Calculated properties

| Formula | System | Theory | Remark | O K-edge XANES peak height (absolute cross section, peak 1 of 2) [Mb] | Peak absorption cross section at the oxygen K edge (2nd peak out of 2) [Mb] |
|---|---|---|---|---|---|
| amorphous In-Ga oxide (In:Ga = 1:2) | O atom (neighbours Ga at 1.82 Å (which has 4 O), In at 2.06 Å (5 O), In at 2.12 Å (6 O)), defect-free, quenched sample 6, 1 eV broadening, energy scale calibrated to ZnO's measured peak | r2SCAN with a full core hole | not checked against measurements; a learned potential made the glass | 0.95 | 0.88 |
| a-GaZnO (Ga:Zn = 1:1) | O atom (neighbours Ga at 1.82 Å (which has 4 O), Ga at 1.83 Å (4 O), Zn at 1.93 Å (4 O)), defect-free, melt-quenched sample 5, broadened by 1 eV, energy scale aligned to the experimental peak of ZnO | r2SCAN with a full core hole | not checked against measurements; a learned potential made the glass | 1.23 | 1.15 |